Simulation summary

Ag2ZnSiSeS3 [P1] by PBEsol -> shear modulus (Hill average) 19.27 GPa, Young's modulus (Hill average) 52.78 GPa, highest zone-centre vibration of the computed cell 480.0 cm⁻¹, energy of mixing from Ag2ZnSiSe4 and Ag2ZnSiS4 in the I-4 structure 3.350 meV/atom, Poisson's ratio (Hill average) 0.369, longitudinal speed of sound in a polycrystal 4.401 km/s